OH-terminated α-cristobalite SiO2(101) with 4.9 single Si-OH groups per nm², band of the Ru-C stretch of CH bonded to two C and Ru (mixed with the skeletal bend at CH bonded to two C and Ru; one mode per cell) at the reacting site after the step Ru(chd)(CO)3 → Ru(chd)(CO)2* + CO (chd = 1,3-cyclohexadiene), cell covering 1.6 square nanometres / r2SCAN+rVV10 (remark: such values missed their lab check in r2SCAN+rVV10; the product may have lower forms; less sure, as it couples to atoms that were held) / harmonic vibrational wavenumber ν̃ 438 cm⁻¹ / harmonic wavenumber ν̃ of the deuterated analogue (D instead of H) 404 cm⁻¹